Computed values

Crystal  System  Theory  Remark  Result
splitting of adsorbed Ir(chd) into adsorbed Ir plus adsorbed chd on iridium (100)  chd: 1,3-cyclohexadiene  harmonic transition-state theory on optB88-vdW//rev-vdW-DF2  the same calculation in rev-vdW-DF2 missed its lab check on barriers; the barrier may be too low, as DFT didn't follow the whole path; the saddle is mainly another motion than the bond's breaking  log10 of the forward rate constant in s⁻¹ (200 °C) 1.7; log10 of the forward rate constant in s⁻¹ (300 °C) 3.5; log10 of the forward rate constant in s⁻¹ (400 °C) 4.8; log10 of the backward rate constant in s⁻¹ (300 °C, per site at unit coverages) 3.5
CH3CH(CH2)CH3* → CH3C(CH2)CH3* + H*, Al/Cu-terminated θ-CuAl2(101)  -  harmonic transition-state theory on r2SCAN+rVV10//rev-vdW-DF2  the same calculation in rev-vdW-DF2 missed its lab check on barriers  log10 of the forward rate constant in s⁻¹ (200 °C) 2.2; log10 of the forward rate constant in s⁻¹ (300 °C) 4.0; log10 of the forward rate constant in s⁻¹ (400 °C) 5.3; log10 of the backward rate constant in s⁻¹ (300 °C, per site at unit coverages) 6.5
the reaction Rh(Me-amd)(CO)2* → Rh(CH3NC(CH3)NCH2)(CO)2* + H* on Rh(111) precovered with 11.4 Al per nm²  1.57 nm² cell, Me-amd: N,N'-dimethylacetamidinate  harmonic transition-state theory on rev-vdW-DF2  this method missed its lab check on clean surfaces' barriers; the surface itself rearranges; the layer rearranges into a higher form than its reference, and a lower one may exist; an adsorbed state may be short-lived; it may split as it lands; the layer has a lower arrangement that the search missed; the search may have missed a lower arrangement of the layer; may be too fast, as any rise to the separated fragments isn't counted  log10 of the forward rate constant in s⁻¹ (200 °C) 4.6; log10 of the forward rate constant in s⁻¹ (300 °C) 6.1; log10 of the forward rate constant in s⁻¹ (400 °C) 7.1
elementary step CH3CH(CH3)OH* → CH3CH(CH2)OH* + H* on F-covered Ru(0001) with 11.8 preadsorbed F atoms per nm²  lateral cell area: 1.02 nm²  harmonic transition-state theory on optB88-vdW//rev-vdW-DF2  the same calculation in rev-vdW-DF2 missed its lab check on clean surfaces' barriers; the barrier may be too high, as the path starts above the reactants' lowest state; may be too fast, as any rise to the separated fragments isn't counted  log10 of the forward rate constant in s⁻¹ (200 °C) -3.5; log10 of the forward rate constant in s⁻¹ (300 °C) -0.8; log10 of the forward rate constant in s⁻¹ (400 °C) 1.1